Calculated properties

Al₆PAs₂Sb₃ (P3m1) (under biaxial strain of +0.75% in the (0001) plane) was studied in PET-OMat-S (machine-learned potential), where its lowest zone-center optical phonon frequency (negative if imaginary) equals 36.67 1/cm.
Within PET-MAD-S 1.6+D3(BJ) (machine-learned potential), MgBrI (P3m1) (-1.6% [11-20] uniaxial strain) is found to have a lowest zone-center optical phonon frequency (negative if imaginary) of 80.06 1/cm.
AgLaO₂ (R-3m) was studied in SevenNet-0+D3(BJ) (machine-learned potential), where its lowest zone-center optical phonon frequency (negative if imaginary) equals 59.82 1/cm.
InGaS₂ (P4/mmm) was studied in DFT (LDA), where its lowest zone-center optical phonon frequency (negative if imaginary) equals 64.83 1/cm.
Sn6O (P-31c) was studied in MACE-MPA-0 (machine-learned potential), where its lowest zone-center optical phonon frequency (negative if imaginary) equals -189.2 1/cm.
Within MACE-MPA-0 (machine-learned potential), Na3As-type rubidium arsenide (P6₃/mmc) (under biaxial strain of -2% in the (0001) plane) is found to have a lowest zone-center optical phonon frequency (negative if imaginary) of 36.32 1/cm.
Ba₃Hf₂SnO₉ (P4/mmm) was studied in MACE-MPA-0+D3(BJ) (machine-learned potential), where its lowest zone-center optical phonon frequency (negative if imaginary) equals 68.72 1/cm.
scandium aluminate (Pm-3m) was studied in MACE-MPA-0 (machine-learned potential), where its lowest zone-center optical phonon frequency (negative if imaginary) equals -249.2 1/cm.
YSc₂N₃ (P-3m1) (+1% [0001] uniaxial strain) was studied in DFT-r2SCAN, where its lowest zone-center optical phonon frequency (negative if imaginary) equals 144.8 1/cm.
osbornite (titanium mononitride) (-0.75% [111] uniaxial strain) was studied in MEAM (force field), where its lowest zone-center optical phonon frequency (negative if imaginary) equals 546.8 1/cm.
Within DFT-PBEsol, wolframite-type scandium tantalate (P2/c) (under biaxial strain of -3% in the (001) plane) is found to have a lowest zone-center optical phonon frequency (negative if imaginary) of 113.8 1/cm.
Ru₄GeSi₃ (R3) was studied in PET-OMAD-S+D3(BJ) (machine-learned potential), where its lowest zone-center optical phonon frequency (negative if imaginary) equals 132.4 1/cm.